At the transition-state theory on optB88-vdW//r²SCAN+rVV10 level, the reaction MoO2Cl2 → MoO2Cl* + Cl* at a full inhibitor layer of (dimethylamino)trimethylsilane (bound by SiMe3(NMe2) + F* → C2H6N* + SiC3H9F; 2.5 per nm²), less one molecule per cell, on a-HfO₂ with 6.7 F/nm² (1.19 nm² cell, gas at 10 Pa) (remark: not checked against measurements; one patch of a glass that a learned potential made; the slab has a lower form; with estimated vibrations) shows a decadic logarithm of the rate coefficient in s⁻¹ for reaction out of the adsorbed state at 400 °C of 6.4.